{"formula": "Gd,Si-codoped t-Hf0.5Zr0.5O2 (P42/nmc) with 6.25% Gd and 3.12% Si on the cation sublattice and 1.56% of O sites vacant for charge compensation", "case": "no applied stress, one SQS realization with cell contents Zr15Hf14Gd2SiO63", "xc": "r²SCAN+rVV10", "mean Bader charge on Gd atoms [e]": 2.23, "mean Bader charge on Hf atoms [e]": 2.74, "mean Bader charge on Zr atoms [e]": 2.69, "mean Bader charge on Si atoms [e]": 3.31, "mean Bader charge on O atoms [e]": -1.37}
{"formula": "Gd,Ge-codoped t-ZrO2 (P42/nmc) with 12.5% Gd and 6.25% Ge on the cation sublattice and 3.12% of O sites vacant for charge compensation", "case": "no applied stress, one SQS realization with cell contents Zr26Gd4Ge2O62", "xc": "r²SCAN+rVV10", "mean Bader charge on Gd atoms [e]": 2.22, "mean Bader charge on Zr atoms [e]": 2.69, "mean Bader charge on Ge atoms [e]": 2.49, "mean Bader charge on O atoms [e]": -1.35}
{"formula": "antipolar orthorhombic (Pbca) Hf0.5Zr0.5O2 doped with 6.25 cat.% Gd, charge-compensated by oxygen vacancies on 1.56% of the O sites", "case": "εxx = εyy = +1% referred to the polar phase's (111) plane, this phase's own lowest-energy orientation, one SQS realization, Hf15Zr15Gd2O63", "xc": "r²SCAN+rVV10", "mean Bader charge on Gd atoms [e]": 2.20, "mean Bader charge on Hf atoms [e]": 2.73, "mean Bader charge on Zr atoms [e]": 2.69, "mean Bader charge on O atoms [e]": -1.36}
{"formula": "tetragonal (P42/nmc) phase of ZrO2 with cation-site Gd on 3.12% of cation sites and anion-site F on 1.56% of anion sites", "case": "no applied stress, one SQS realization with cell contents Zr31GdO63F", "xc": "r²SCAN+rVV10", "mean Bader charge on Gd atoms [e]": 2.23, "mean Bader charge on Zr atoms [e]": 2.70, "mean Bader charge on O atoms [e]": -1.35, "mean Bader charge on F atoms [e]": -0.82}
{"formula": "P21/c monoclinic phase of ZrO2 with Gd dopants on 12.5% of cation sites and Ta co-dopants on 12.5%", "case": "no applied stress, one SQS realization with cell contents Zr24Gd4Ta4O64", "xc": "r²SCAN+rVV10", "mean Bader charge on Gd atoms [e]": 2.19, "mean Bader charge on Zr atoms [e]": 2.68, "mean Bader charge on Ta atoms [e]": 3.03, "mean Bader charge on O atoms [e]": -1.33}
{"formula": "m-ZrO2 (space group P21/c) with substitutional Gd at 3.12% and Ga at 3.12% of cation sites plus charge-compensating vacancies at 1.56% of O sites", "case": "no applied stress, one SQS realization with cell contents Zr30GdGaO63", "xc": "r²SCAN+rVV10", "mean Bader charge on Gd atoms [e]": 2.20, "mean Bader charge on Zr atoms [e]": 2.68, "mean Bader charge on Ga atoms [e]": 1.99, "mean Bader charge on O atoms [e]": -1.34}
{"formula": "polar orthorhombic (Pca21) ZrO2 with Gd on 6.25% of the cation sites and compensating vacancies on 1.56% of the O sites", "case": "clamped to the polar phase's (001) plane at +1% biaxial strain, in its own lowest orientation, one quasi-random Zr30Gd2O63 cell", "xc": "r²SCAN+rVV10", "mean Bader charge on Gd atoms [e]": 2.22, "mean Bader charge on Zr atoms [e]": 2.69, "mean Bader charge on O atoms [e]": -1.35}
{"formula": "charge-compensated Gd-doped tetragonal HfO2 (P42/nmc) with Gd on 6.25% of cation sites and vacancies on 1.56% of O sites", "case": "εxx = εyy = +3% referred to the polar phase's (001) plane, this phase's own lowest-energy orientation, one SQS realization, Hf30Gd2O63", "xc": "r²SCAN+rVV10", "remark": "the tetragonal cell is distorted, and is tetragonal only on average", "mean Bader charge on Gd atoms [e]": 2.23, "mean Bader charge on Hf atoms [e]": 2.72, "mean Bader charge on O atoms [e]": -1.37}
{"formula": "Gd/Ta co-doped tetragonal Hf0.5Zr0.5O2 (P42/nmc) with 12.5% Gd and 12.5% Ta on the cation sites", "case": "no applied stress, one SQS realization with cell contents Hf12Zr12Gd4Ta4O64", "xc": "r²SCAN+rVV10", "mean Bader charge on Gd atoms [e]": 2.23, "mean Bader charge on Hf atoms [e]": 2.74, "mean Bader charge on Zr atoms [e]": 2.70, "mean Bader charge on Ta atoms [e]": 3.00, "mean Bader charge on O atoms [e]": -1.35}
{"formula": "antipolar orthorhombic (Pbca) ZrO2 with Gd on 18.8% of the cation sites and compensating vacancies on 4.69% of the O sites", "case": "stress-free, one quasi-random Zr26Gd6O61 cell", "xc": "r²SCAN+rVV10", "remark": "the antipolar phase is strongly distorted; a more distorted form of the stress-free antipolar phase is lower", "mean Bader charge on Gd atoms [e]": 2.20, "mean Bader charge on Zr atoms [e]": 2.68, "mean Bader charge on O atoms [e]": -1.36}